Computed values

a mean-field microkinetic model on rev-vdW-DF2 (worse than guessing on published processes) gives thermal ALD, Ni(iPr-dad)2 → H2O2, Ni on Ni(111) (doses: 10 Pa for 2 s then 100 Pa for 10 s, with 5 s purges, iPr-dad: 1,4-diisopropyl-1,4-diazabutadiene) (remark: this model missed its lab check; may miss an oxide, with no Hubbard U; the model has no sink for the precursor's carbon, so any that stays limits growth; self-limited growth, with solid C favoured) a net per-cycle Ni growth at 300 °C of 1.2 atoms/nm².